Relaxed structures from a DFT study of the etch step (*O)GeCl4 → the surface without it + GeCl4(g) (GeCl4 leaving; once the site has reacted with 4 HCl) on bare rutile GeO2(110)

They can include metastable forms, forms that only their symmetry keeps from distorting, and reference structures, such as a clean host or a free molecule. Many lattices were held, and may come from another functional. Learned potentials proposed many of the starting structures, and made any amorphous part.

A slab (4 Cl, 48 Ge, 4 H and 96 O atoms), relaxed in r2SCAN+rVV10 with the first 72 atoms held:
152
Lattice="10.6193 0 0 3.3333 10.0826 0 0 0 27.5" pbc="T T F"
O 6.471 0.84 6
O 8.796 2.521 6
O 11.121 4.201 6
O 2.828 5.881 6
O 5.153 7.562 6
O 7.478 9.242 6
Ge 5.308 0 7.066
Ge 7.633 1.681 7.066
Ge 9.959 3.361 7.066
Ge 12.284 5.041 7.066
Ge 3.99 6.722 7.066
Ge 6.316 8.402 7.066
O 8.778 0.096 7.162
O 4.163 1.584 7.163
O 11.103 1.776 7.162
O 6.489 3.264 7.163
O 2.809 3.457 7.162
O 8.814 4.944 7.163
O 5.135 5.137 7.162
O 11.139 6.625 7.163
O 7.46 6.818 7.162
O 2.846 8.305 7.163
O 9.786 8.498 7.162
O 5.171 9.986 7.163
Ge 10.618 0 7.459
Ge 2.324 1.68 7.459
Ge 4.649 3.361 7.459
Ge 6.975 5.041 7.459
Ge 9.3 6.722 7.459
Ge 11.626 8.402 7.459
O 6.47 0.84 8.44
O 8.796 2.52 8.44
O 11.121 4.2 8.44
O 2.827 5.881 8.44
O 5.153 7.561 8.44
O 7.478 9.242 8.44
O 10.617 0 9.256
O 2.323 1.68 9.256
O 4.649 3.361 9.256
O 6.974 5.041 9.256
O 9.299 6.722 9.256
O 11.625 8.402 9.256
Ge 6.47 0.84 10.282
Ge 8.795 2.52 10.282
Ge 11.121 4.2 10.282
Ge 2.827 5.881 10.282
Ge 5.152 7.561 10.282
Ge 7.478 9.242 10.282
O 8.347 0.692 10.391
O 4.593 0.988 10.39
O 10.672 2.372 10.391
O 6.918 2.668 10.39
O 2.378 4.053 10.391
O 9.244 4.349 10.39
O 4.704 5.733 10.391
O 11.569 6.029 10.39
O 7.029 7.413 10.391
O 3.275 7.71 10.39
O 9.355 9.094 10.391
O 5.601 9.39 10.39
Ge 1.161 0.84 10.512
Ge 3.486 2.52 10.512
Ge 5.811 4.201 10.512
Ge 8.137 5.881 10.512
Ge 10.462 7.562 10.512
Ge 12.788 9.242 10.512
O 10.617 -0.001 11.677
O 2.323 1.68 11.677
O 4.649 3.36 11.677
O 6.974 5.041 11.677
O 9.3 6.721 11.677
O 11.625 8.402 11.677
O 8.792 2.524 12.216
O 6.493 0.865 12.268
O 11.101 4.18 12.261
O 2.822 5.879 12.254
O 5.152 7.559 12.254
O 7.479 9.251 12.257
Ge 5.331 0.015 13.418
Ge 12.261 5.029 13.415
Ge 3.986 6.719 13.424
Ge 6.317 8.406 13.425
O 4.199 1.536 13.541
Ge 7.677 1.719 13.483
O 11.078 1.798 13.549
Ge 9.921 3.326 13.472
O 2.779 3.505 13.532
O 11.169 6.574 13.529
O 7.411 6.873 13.545
O 9.754 8.556 13.516
Ge 10.614 0 13.65
O 8.757 0.128 13.565
Ge 2.322 1.677 13.604
O 6.501 3.239 13.569
Ge 4.642 3.361 13.622
O 8.84 4.923 13.557
Ge 6.978 5.044 13.624
O 5.094 5.191 13.565
Ge 9.298 6.734 13.623
O 2.889 8.255 13.558
Ge 11.623 8.398 13.617
O 5.203 9.926 13.556
O 6.472 0.837 14.683
O 8.795 2.539 14.672
O 11.148 4.182 14.673
O 2.812 5.883 14.673
O 5.151 7.564 14.682
O 7.483 9.242 14.683
O 2.328 1.675 15.457
O 4.609 3.348 15.511
O 6.974 5.064 15.524
O 9.281 6.818 15.47
O 11.624 8.351 15.474
O 3.334 10.059 15.568
H 8.855 3.65 16.087
Ge 6.454 0.924 16.483
Ge 11.113 4.109 16.485
Ge 2.821 5.856 16.47
Ge 5.159 7.542 16.482
Ge 7.465 9.263 16.484
H 8.741 1.477 16.554
O 9.281 4.402 16.578
O 4.581 0.963 16.747
Ge 5.859 4.111 16.725
O 4.689 5.738 16.689
O 8.282 0.644 16.796
Ge 1.146 0.962 16.805
Ge 3.434 2.484 16.797
O 6.834 2.598 16.843
O 2.387 4.085 16.782
Ge 8.192 5.923 16.77
O 11.599 5.927 16.779
O 6.992 7.455 16.791
O 3.323 7.642 16.8
O 9.307 9.195 16.813
Ge 12.737 9.177 16.766
O 5.609 9.336 16.784
O 10.702 2.438 16.852
Ge 10.456 7.559 16.876
O 2.364 1.632 17.944
O 6.985 5.028 17.942
O 9.283 6.723 17.929
O 11.652 8.367 17.932
O 4.628 3.366 17.964
O 3.329 10.051 17.988
H 10.201 0.494 18.689
H 4.344 3.997 18.686
Cl 9.156 3.933 19.662
Ge 7.108 4.801 19.807
Cl 4.804 5.671 19.766
Cl 6.295 3.017 20.696
Cl 7.662 6.546 20.896

A slab (4 Cl, 48 Ge, 4 H and 96 O atoms), relaxed in r2SCAN+rVV10 with the first 72 atoms held:
152
Lattice="10.6193 0 0 3.3333 10.0826 0 0 0 30" pbc="T T F"
O 6.471 0.84 6
O 8.796 2.521 6
O 11.121 4.201 6
O 2.828 5.881 6
O 5.153 7.562 6
O 7.478 9.242 6
Ge 5.308 0 7.066
Ge 7.633 1.681 7.066
Ge 9.959 3.361 7.066
Ge 12.284 5.041 7.066
Ge 3.99 6.722 7.066
Ge 6.316 8.402 7.066
O 8.778 0.096 7.162
O 4.163 1.584 7.163
O 11.103 1.776 7.162
O 6.489 3.264 7.163
O 2.809 3.457 7.162
O 8.814 4.944 7.163
O 5.135 5.137 7.162
O 11.139 6.625 7.163
O 7.46 6.818 7.162
O 2.846 8.305 7.163
O 9.786 8.498 7.162
O 5.171 9.986 7.163
Ge 10.618 0 7.459
Ge 2.324 1.68 7.459
Ge 4.649 3.361 7.459
Ge 6.975 5.041 7.459
Ge 9.3 6.722 7.459
Ge 11.626 8.402 7.459
O 6.47 0.84 8.44
O 8.796 2.52 8.44
O 11.121 4.2 8.44
O 2.827 5.881 8.44
O 5.153 7.561 8.44
O 7.478 9.242 8.44
O 10.617 0 9.256
O 2.323 1.68 9.256
O 4.649 3.361 9.256
O 6.974 5.041 9.256
O 9.299 6.722 9.256
O 11.625 8.402 9.256
Ge 6.47 0.84 10.282
Ge 8.795 2.52 10.282
Ge 11.121 4.2 10.282
Ge 2.827 5.881 10.282
Ge 5.152 7.561 10.282
Ge 7.478 9.242 10.282
O 8.347 0.692 10.391
O 4.593 0.988 10.39
O 10.672 2.372 10.391
O 6.918 2.668 10.39
O 2.378 4.053 10.391
O 9.244 4.349 10.39
O 4.704 5.733 10.391
O 11.569 6.029 10.39
O 7.029 7.413 10.391
O 3.275 7.71 10.39
O 9.355 9.094 10.391
O 5.601 9.39 10.39
Ge 1.161 0.84 10.512
Ge 3.486 2.52 10.512
Ge 5.811 4.201 10.512
Ge 8.137 5.881 10.512
Ge 10.462 7.562 10.512
Ge 12.788 9.242 10.512
O 10.617 -0.001 11.677
O 2.323 1.68 11.677
O 4.649 3.36 11.677
O 6.974 5.041 11.677
O 9.3 6.721 11.677
O 11.625 8.402 11.677
O 8.791 2.524 12.215
O 6.493 0.865 12.269
O 11.101 4.18 12.261
O 2.823 5.879 12.254
O 5.152 7.559 12.255
O 7.479 9.251 12.258
Ge 5.331 0.015 13.418
Ge 12.26 5.028 13.414
Ge 3.986 6.719 13.424
Ge 6.317 8.406 13.427
O 4.2 1.536 13.542
Ge 7.677 1.718 13.483
O 11.078 1.798 13.549
Ge 9.92 3.326 13.471
O 2.779 3.504 13.533
O 11.168 6.574 13.529
O 7.411 6.872 13.547
O 9.754 8.556 13.517
O 8.757 0.128 13.565
Ge 2.322 1.676 13.604
O 6.5 3.239 13.57
Ge 4.642 3.36 13.624
O 8.84 4.923 13.558
Ge 6.978 5.044 13.625
O 5.094 5.191 13.567
Ge 9.298 6.734 13.623
O 2.889 8.255 13.559
Ge 11.623 8.398 13.617
O 5.203 9.926 13.557
Ge 10.613 -0.001 13.65
O 6.473 0.836 14.683
O 8.794 2.538 14.671
O 11.148 4.181 14.672
O 2.811 5.883 14.672
O 5.15 7.564 14.684
O 7.483 9.242 14.685
O 2.328 1.674 15.457
O 4.61 3.347 15.514
O 6.975 5.064 15.526
O 9.281 6.818 15.472
O 11.624 8.352 15.474
O 3.333 10.059 15.57
H 8.854 3.65 16.095
Ge 6.454 0.924 16.484
Ge 11.114 4.109 16.484
Ge 2.821 5.856 16.468
Ge 5.16 7.541 16.485
Ge 7.465 9.263 16.486
H 8.743 1.48 16.572
O 9.282 4.402 16.582
Ge 5.86 4.113 16.728
O 4.689 5.737 16.686
O 8.281 0.644 16.801
Ge 1.146 0.961 16.805
O 4.582 0.963 16.751
Ge 3.434 2.483 16.797
O 6.834 2.599 16.846
O 2.388 4.085 16.781
Ge 8.192 5.923 16.774
O 11.599 5.926 16.778
O 6.992 7.455 16.793
O 3.322 7.64 16.8
O 9.308 9.195 16.813
Ge 12.737 9.177 16.768
O 5.609 9.335 16.785
O 10.702 2.437 16.852
Ge 10.456 7.559 16.876
O 2.364 1.633 17.944
O 6.985 5.03 17.944
O 9.284 6.724 17.93
O 11.651 8.367 17.933
O 4.628 3.368 17.968
O 3.332 10.047 17.989
H 10.208 0.482 18.698
H 4.339 4 18.685
Cl 9.146 3.946 19.676
Ge 7.103 4.825 19.815
Cl 4.81 5.708 19.755
Cl 6.281 3.057 20.725
Cl 7.667 6.576 20.891

A slab (47 Ge, 4 H and 96 O atoms), relaxed in r2SCAN+rVV10 with the first 72 atoms held:
147
Lattice="10.6193 0 0 3.3333 10.0826 0 0 0 30" pbc="T T F"
O 6.471 0.84 6
O 8.796 2.521 6
O 11.122 4.201 6
O 2.828 5.882 6
O 5.153 7.562 6
O 7.478 9.242 6
Ge 5.308 0 7.066
Ge 7.634 1.68 7.066
Ge 9.959 3.361 7.066
Ge 12.284 5.041 7.066
Ge 3.99 6.722 7.066
Ge 6.316 8.402 7.066
O 8.778 0.096 7.162
O 4.163 1.584 7.163
O 11.103 1.776 7.162
O 6.489 3.264 7.163
O 2.81 3.457 7.162
O 8.814 4.944 7.163
O 5.135 5.137 7.162
O 11.14 6.625 7.163
O 7.46 6.818 7.162
O 2.846 8.305 7.163
O 9.786 8.498 7.162
O 5.171 9.986 7.163
Ge 10.618 0 7.459
Ge 2.324 1.68 7.459
Ge 4.649 3.361 7.459
Ge 6.975 5.041 7.459
Ge 9.3 6.722 7.459
Ge 11.626 8.402 7.459
O 6.47 0.84 8.44
O 8.796 2.52 8.44
O 11.121 4.2 8.44
O 2.827 5.881 8.44
O 5.153 7.561 8.44
O 7.478 9.242 8.44
O 10.617 0 9.256
O 2.323 1.68 9.256
O 4.649 3.361 9.256
O 6.974 5.041 9.256
O 9.299 6.722 9.256
O 11.625 8.402 9.256
Ge 6.47 0.84 10.282
Ge 8.795 2.52 10.282
Ge 11.121 4.2 10.282
Ge 2.827 5.881 10.282
Ge 5.152 7.561 10.282
Ge 7.478 9.242 10.282
O 8.347 0.692 10.391
O 4.593 0.988 10.39
O 10.672 2.372 10.391
O 6.918 2.668 10.39
O 2.378 4.052 10.391
O 9.244 4.349 10.39
O 4.704 5.733 10.391
O 11.569 6.029 10.39
O 7.029 7.413 10.391
O 3.276 7.71 10.39
O 9.355 9.094 10.391
O 5.601 9.39 10.39
Ge 1.16 0.84 10.512
Ge 3.486 2.52 10.512
Ge 5.811 4.201 10.512
Ge 8.137 5.881 10.512
Ge 10.462 7.562 10.512
Ge 12.788 9.242 10.512
O 10.617 -0.001 11.677
O 2.323 1.68 11.677
O 4.649 3.36 11.677
O 6.974 5.041 11.677
O 9.3 6.721 11.677
O 11.625 8.402 11.677
O 8.794 2.526 12.212
O 6.492 0.855 12.258
O 11.101 4.171 12.273
O 2.817 5.88 12.252
O 5.154 7.56 12.253
O 7.479 9.256 12.253
Ge 5.329 0.014 13.41
Ge 12.256 5.027 13.412
Ge 3.986 6.718 13.413
Ge 6.322 8.403 13.419
Ge 7.674 1.716 13.459
O 11.082 1.803 13.547
Ge 9.91 3.323 13.492
O 2.781 3.511 13.549
O 11.167 6.569 13.531
O 7.419 6.877 13.544
O 9.749 8.549 13.534
Ge 10.616 0.001 13.637
O 8.755 0.118 13.554
O 4.201 1.546 13.55
Ge 2.324 1.68 13.598
O 6.499 3.234 13.557
Ge 4.648 3.369 13.636
O 8.845 4.914 13.553
Ge 6.982 5.04 13.641
O 5.09 5.194 13.557
O 2.894 8.251 13.555
Ge 11.623 8.393 13.607
O 5.208 9.926 13.553
Ge 9.295 6.725 13.652
O 6.464 0.848 14.664
O 8.789 2.495 14.669
O 11.13 4.199 14.693
O 2.819 5.884 14.672
O 5.154 7.556 14.68
O 7.48 9.25 14.675
O 2.334 1.697 15.452
O 4.64 3.388 15.549
O 6.982 5.072 15.495
O 9.287 6.768 15.516
O 11.627 8.335 15.46
O 3.345 10.08 15.543
H 8.731 1.412 16.119
Ge 6.467 0.932 16.458
Ge 11.134 4.123 16.492
Ge 2.816 5.894 16.458
Ge 5.154 7.57 16.47
Ge 7.463 9.289 16.47
O 8.322 0.678 16.657
O 4.588 0.981 16.731
Ge 12.733 9.203 16.723
Ge 1.164 0.972 16.793
Ge 3.459 2.506 16.775
H 8.879 3.578 16.843
O 2.405 4.11 16.802
Ge 5.943 4.15 16.787
O 9.345 4.436 16.844
O 4.655 5.792 16.82
O 11.613 5.951 16.807
O 6.983 7.508 16.794
O 3.309 7.693 16.773
O 9.312 9.219 16.79
O 5.595 9.372 16.773
O 10.727 2.451 16.868
O 6.843 2.582 16.904
Ge 8.148 5.938 16.896
Ge 10.443 7.579 16.875
O 2.387 1.659 17.935
O 6.966 5.07 17.94
O 11.64 8.433 17.913
O 4.647 3.355 18.019
O 9.274 6.816 17.982
O 13.943 10.078 17.979
H 10.142 0.592 18.58
H 4.212 3.93 18.66
